We ran HSE06 on the (11-20) surface of Mg2B in P-3m1 (9.4 Å film) and found that its work function is 3.80 eV.
When Au incorporated on the Ni sublattice in cubic ScNiSn in F$\bar{4}$3m (on 1 of 8 sublattice sites) is calculated with MS2, the density of states within about 0.4 eV of the Fermi level is 0.813 states/eV per atom.
We ran HSE06 on the (1 1 0) facet of tetragonal magnesium sulfate (MgSO$_4$) in I4$_1$/amd (film thickness 11.6 Å) and found that its calculated band gap is 7.17 eV.
We ran PBEsol on a neutral native Ge interstitial in tetragonal GeNb$_2$SiSb$_2$ in P$\bar{4}$m2 (supercell size: 24 atoms, reference: pure elements) and found that its formation energy is 4.94 eV.
We ran DD-RSH-CAM on S incorporated on the F sublattice in cubic MgTl$_2$MnF$_6$ in Fm$\bar{3}$m (on 1 of 18 sublattice sites) (remark: doubtful) and found that its calculated widest gap near the Fermi level is 1.216 eV and its net spin moment of the cell is 16 μB.
We ran HSE06 on Si incorporated on the Te sublattice in zinc telluride (ZnTe) (on 1 of 16 sublattice sites) and found that its calculated widest gap near the Fermi level is 1.928 eV and its calculated gap between filled and empty levels is 0.000 eV. When undoped ZnTe (zincblende, F-43m) is measured, the band gap is 2.28 eV (300 K).
We ran PBEsol on CdSn3Te4 in P4/mmm (remark: doubtful) and found that its density of states within about 0.4 eV of the Fermi level is 0.199 states/eV per atom.
When GdAgSi in P-62m is calculated with MACE-MPA-0 (machine-learned potential), the volume is 20.7 Å³/atom.
When Ga substituting for Hg in Cd3HgS2Se2 in R3m (1 in 4) is calculated with r2SCAN, the lattice constant a is 4.258 Å, the lattice constant c is 41.40 Å, the mean distance from the doped site to its 4 nearest neighbours is 2.348 Å and the change in volume per atom is -0.560 %.
When hexagonal Mg$_4$Pt$_2$InAl in P$\bar{6}$m2 is calculated with r²SCAN+SOC, the density of states within about 0.4 eV of the Fermi level is 0.289 states/eV per atom.
We ran PET-OMAD-S (machine-learned potential) on monoclinic TaTiNb$_5$V$_5$ in P2/m and found that its bulk modulus is 150 GPa.
When neutral Zr on the Hf site in monoclinic HfZrSe$_3$Te in C2/m (supercell size: 36 atoms, reference: pure elements) is calculated with rMS-RPBEl (remark: doubtful: it includes the strain energy of another functional's geometry), the formation energy is -0.15 eV.